First-principles data

Ba$_{2}$MgFe$_{2}$B$_{2}$P$_{4}$O$_{18}$ in P1 / r²SCAN+U / VB1–VB2 splitting in the spin channel of the VBM 1.84 eV / energy separation between the spin-up and spin-down valence-band maxima 0.49 eV
LiPm$_{2}$OsO$_{6}$ in P2$_{1}$/c / r²SCAN / VB1–VB2 splitting in the spin channel of the VBM 0.11 eV
RbNaPaBr$_{6}$ in P-31c / r²SCAN+rVV10 / VB1–VB2 splitting in the spin channel of the VBM 0.00 eV / energy separation between the spin-up and spin-down valence-band maxima 2.46 eV
RbCeNiS3 in Cmcm / r²SCAN+rVV10 / VB1–VB2 splitting in the spin channel of the VBM 0.00 eV
Li$_{2}$CoF$_{5}$ in C2/c / r²SCAN+U / VB1–VB2 splitting in the spin channel of the VBM 0.00 eV
K$_{2}$ReI$_{4}$Cl$_{2}$ in C2/m / r²SCAN+rVV10 / VB1–VB2 splitting in the spin channel of the VBM 0.12 eV
CsAgRhF$_{6}$ in P312 / r²SCAN / VB1–VB2 splitting in the spin channel of the VBM 0.01 eV
CsMnSbS$_{3}$ in Cmcm / r²SCAN+rVV10 / VB1–VB2 splitting in the spin channel of the VBM 0.15 eV
BaNb$_{10}$SiO$_{19}$ in P6$_{3}$ / r²SCAN / VB1–VB2 splitting in the spin channel of the VBM 0.00 eV
SrMn$_{2}$CrF$_{8}$ in Cmmm / r²SCAN+U / VB1–VB2 splitting in the spin channel of the VBM 1.11 eV
MgMnSe$_{2}$ in R3m / r²SCAN+rVV10 / VB1–VB2 splitting in the spin channel of the VBM 0.17 eV
CmHCl$_{2}$ in R3m / r²SCAN+rVV10 / VB1–VB2 splitting in the spin channel of the VBM 0.77 eV
Rb$_{2}$CoPdO$_{4}$ in Amm2 / r²SCAN+U / VB1–VB2 splitting in the spin channel of the VBM 0.01 eV
K$_{2}$U(PO$_{4}$)$_{2}$ in P-3 / r²SCAN+U / VB1–VB2 splitting in the spin channel of the VBM 0.07 eV / energy separation between the spin-up and spin-down valence-band maxima 1.84 eV
Pb2PtNpO6 in C2/m / r²SCAN / VB1–VB2 splitting in the spin channel of the VBM 0.19 eV
Tl$_{3}$Pb$_{2}$NpS$_{6}$ in C2/m / r²SCAN+rVV10 / VB1–VB2 splitting in the spin channel of the VBM 0.03 eV
Cs$_{6}$ZnFeO$_{5}$ in Cm / r²SCAN+U+rVV10 / VB1–VB2 splitting in the spin channel of the VBM 0.10 eV
Mn(N$_{2}$H$_{4}$)(SO$_{4}$) in Pccn / r²SCAN / VB1–VB2 splitting in the spin channel of the VBM 0.00 eV
Na$_{3}$Ca$_{2}$PuO$_{6}$ in C2/m / r²SCAN / VB1–VB2 splitting in the spin channel of the VBM 0.00 eV
BaMgMnTe3 in Cmcm / r²SCAN+rVV10 / VB1–VB2 splitting in the spin channel of the VBM 0.00 eV
Ba$_{2}$CrNbO$_{6}$ in P6$_{3}$/mmc / r²SCAN+U / VB1–VB2 splitting in the spin channel of the VBM 0.00 eV
MnTi$_{2}$O$_{5}$ in C2/c / r²SCAN+U / VB1–VB2 splitting in the spin channel of the VBM 0.33 eV
LiTlMnI4 in I-4 / r²SCAN+U+rVV10 / VB1–VB2 splitting in the spin channel of the VBM 0.25 eV
NiScGaO4 in Imma / r²SCAN+U / VB1–VB2 splitting in the spin channel of the VBM 0.29 eV